Task: estimate the DFT-PBEsol result for FeCS3 (#167).
Answer: density 4.204 g/cm³, mean distance to the nearest neighbour 1.808 Å, lattice constant a 5.336 Å, lattice constant c 15.77 Å and mean distance from the S site to its first shell of neighbours 1.698 Å

Q: What does DFT-PBEsol give for Al3NPAs (#156)?
A: The density is 3.165 g/cm³, the mean distance to the nearest neighbour is 2.149 Å, the lattice constant a is 3.654 Å, the lattice constant c is 9.114 Å and the mean distance from the Al site to its first shell of neighbours is 2.227 Å.